Computed values

[rev-vdW-DF2] HfPtPd2 (100) (I4/mmm), 7.9 Å thick film (remark: doubtful: it includes the strain energy of another functional's geometry): γ_surf = 2.26 J/m2
[DFT-PBEsol] Nb3WMo2 (001) (Imma), 13.6 Å thick film: γ_surf = 2.95 J/m2
[DFT-PBEsol] SrZn2F6 (010) (C2/m), 4.0 Å thick film: γ_surf = 0.39 J/m2
[DFT-PBEsol] Li2CdSb (110) (Fm-3m), 7.1 Å thick film: γ_surf = 0.52 J/m2
[r²SCAN+D3(BJ)-ATM+SOC] Rb3LaCl6 (010) (C2/m), 12.0 Å thick film (remark: doubtful: it includes the strain energy of another functional's geometry): γ_surf = 0.20 J/m2
[DFT (LDA)] Rb2TeCl6 (101) (I4/m), 11.8 Å thick film (remark: doubtful: it includes the strain energy of another functional's geometry): γ_surf = 0.17 J/m2
[DFT-r2SCAN] TlAuI6 (110) (C2/m), 12.9 Å thick film: γ_surf = 0.07 J/m2
[DFT-PBEsol] Pt5Cu (010) (Cmmm), 11.6 Å thick film: γ_surf = 2.13 J/m2
[DFT-PBEsol] CaMgCu (Pbcm), (100) surface, 5.7 Å film: γ_surf = 0.70 J/m2
[MS-B86bl] ordered Zr0.5Ti0.5NbN2 (11-20) (P3m1), 6.0 Å thick film (remark: doubtful: it includes the strain energy of another functional's geometry): γ_surf = 2.40 J/m2
[r²SCAN+D3(BJ)] Y2Rh2Zn (010) (Immm), 11.6 Å thick film: γ_surf = 1.80 J/m2
[r²SCAN+SOC] VRh2Ga (110) (P4/mmm), 5.9 Å thick film: γ_surf = 2.15 J/m2
[DFT-PBEsol] RhPt2Ge4 (C2/m), (010) surface, 6.7 Å film: γ_surf = 1.35 J/m2
[DFT-PBEsol] Au3Ag7 (C2/m), (100) surface, 14.4 Å film: γ_surf = 1.25 J/m2
[DFT-HSE06] SrSnS2 (P21/m), (010) surface, 4.1 Å film (remark: doubtful: it includes the strain energy of another functional's geometry): γ_surf = 0.38 J/m2
[DFT-r2SCAN] Sr2GeAsSb (010) (P-1), 14.0 Å thick film: γ_surf = 0.28 J/m2
[TM] ordered Cd0.2Hg0.8Se0.2Te0.8 (010) (Imm2), 9.1 Å thick film (remark: doubtful: it includes the strain energy of another functional's geometry): γ_surf = 0.18 J/m2
[DFT (LDA)] HfPd2P2 (11-20) (P-3m1), 3.9 Å thick film (remark: doubtful: it includes the strain energy of another functional's geometry): γ_surf = 1.45 J/m2
[r²SCAN+SOC] BaCaZnBi2 (Cmc21), (100) surface, 9.5 Å film (remark: doubtful: it includes the strain energy of another functional's geometry): γ_surf = 0.62 J/m2
[DFT (LDA)] InPd4Sb3 (Imm2), (100) surface, 8.1 Å film (remark: doubtful: it includes the strain energy of another functional's geometry): γ_surf = 1.17 J/m2
[DFT-HSE06] NbNi2Al5 (I4/mmm), (100) surface, 9.8 Å film (remark: doubtful: it includes the strain energy of another functional's geometry): γ_surf = 1.83 J/m2
[TM] CaZnAs (010) (C2/m), 6.3 Å thick film (remark: doubtful: it includes the strain energy of another functional's geometry): γ_surf = 0.81 J/m2
[N12-SX] Mg3WO6 (001) (P2_1/c), 11.3 Å thick film (remark: doubtful: it includes the strain energy of another functional's geometry): γ_surf = 1.21 J/m2
[DFT-r2SCAN] YScIr (10-10) (P-62m), 18.3 Å thick film: γ_surf = 1.20 J/m2
[DFT-HSE06] Sc3BiTe2 (001) (Immm), 18.6 Å thick film (remark: doubtful: it includes the strain energy of another functional's geometry): γ_surf = 0.68 J/m2
[DFT-r2SCAN] TiRu3RhAl3 (110) (P4mm), 10.6 Å thick film: γ_surf = 2.46 J/m2
[r²SCAN+rVV10] YTaO4 (100) (Pmn2_1), 7.1 Å thick film: γ_surf = 1.17 J/m2
[PET-OMat-S+D3(BJ) (machine-learned potential)] Cd3STe2 (010) (Imm2), 13.3 Å thick film: γ_surf = 0.36 J/m2
[DFT-r2SCAN] Sc6Cu5Zn (010) (Cmmm), 20.5 Å thick film: γ_surf = 1.39 J/m2
[MACE-MPA-0 (machine-learned potential)] SrAg2SeTe (11-20) (P3m1), 6.8 Å thick film: γ_surf = 0.36 J/m2
[DFT-HSE06] TaNi2P2 (10-11) (P-3m1), 13.8 Å thick film (remark: doubtful: it includes the strain energy of another functional's geometry): γ_surf = 1.04 J/m2
[DFT-HSE06] Mg3La3AuIn2 (10-10) (P-62m), 19.9 Å thick film (remark: doubtful: it includes the strain energy of another functional's geometry): γ_surf = 1.07 J/m2